Computed values

We ran DFT-r2SCAN on monoclinic K2Dy(CO3)(PO4) (space group P2_1/m) (remark: with a line 91% as strong at 952 cm⁻¹) and found that its dominant Raman peak position (700–1400 cm⁻¹ window) is 1010 1/cm.